Calculated properties

* amorphous indium gallium zinc oxide with an atomic ratio of In:Ga:Zn = 3:1:2, O atom (bonded to 2 In, 1 Ga and 1 Zn; to 1 In, 1 Ga and 1 Zn without the defect; 2.54 Å from the defect) at an O vacancy holding two H (charge 0; as two H on metals; the missing O was bonded to 1 In and 2 Zn; nearest metals Zn at 2.0 Å, In at 2.0 Å, Zn at 2.3 Å, In at 3.2 Å and Ga at 3.5 Å): DFT-r2SCAN (remark: such values missed their lab check; a learned potential made the glass) ¹⁷O NMR quadrupolar coupling parameter C_Q 3.77 MHz, quadrupolar asymmetry parameter ηQ 0.33
* silicon (Si) (space group Fd-3m, No. 227), Hf interstitial at the 30° Shockley partial dislocation, Burgers vector 1/6⟨112⟩, line along ⟨110⟩, glide plane (111), core structure: glide set, with its core atoms paired along the line, one defect per 15.4 Å of line: HSE06 on r2SCAN geometries (remark: not checked against measurements) charge transition level ε(+1/0) in the bulk, relative to the VBM 0.95 eV, charge transition level ε(0/-1) in the bulk, relative to the VBM 1.10 eV